arsenic vacancy near the interface between Al2O3 and Ga-terminated GaAs(001), 4.7 Å into the GaAs from interface 1, the upper cation-terminated (001) face of GaAs against Al2O3, at a site bonded to 4 Ga by TASK (remark: one site in one model; one charge is only metastable; the same calculation in HSE06 missed its lab check) => ε(+2/+1) − E_VBM, GaAs -0.65 eV